| Compound | Space group | System | Theory | WF [eV] |
|---|---|---|---|---|
| TaVSi(100) surface | P4/nmm | 8.8 Å thick film | MS0 | 4.28 |
| ZrMnGe(010) surface | Pnma | 3.7 Å thick film | vdW-DF-C09 | 3.80 |
| Ti2MoAu(110) surface | P4/mmm | 6.8 Å thick film | mBEEF | 4.37 |
| Mg3Ga | - | (111) thin film, thickness ≈ 12 Å, In substituted for the outermost Ga | DFT-HSE06 | 3.76 |